transition-state theory on optB88-vdW//r2SCAN+rVV10 (no better than guessing on published processes) run on Si(100)-(2×1), with one NH2 and one H on each dimer, and every NH2 on the same side of the row versus amorphous SiO2 with 4.1 OH per nm², initial uptake of tetrakis(ethylmethylamido)hafnium with no inhibitor, precursor pressure at the surface 10 Pa (remark: r2SCAN+rVV10 missed its lab check on sticking probabilities; first steps on ideal surfaces, not a film's selectivity; one patch of a glass that a learned potential made; the slab has a lower form; this approach missed its lab check on selectivity; uptake on SiO2 may be too high) finished: log10 of the uptake rate on nitrided Si over that on SiO2 (150 °C) = 0.0, log10 of the uptake rate on nitrided Si over that on SiO2 (250 °C) = -0.8, log10 of the uptake rate on nitrided Si over that on SiO2 (350 °C) = -2.0